Calculated properties

| crystal | symmetry | case | functional | remark | result |
|---|---|---|---|---|---|
| Y3Ir | Pnma | (010) surface, 13.8 Å film | r2SCAN+SOC | doubtful: it includes the strain energy of another functional's geometry | surface energy 1.03 J m⁻² |
| Au2Ag3 | - | (100)-oriented film, about 10 Å thick | SG4 | doubtful | density of states within about 0.2 eV of the Fermi energy 0.273 states/eV per atom |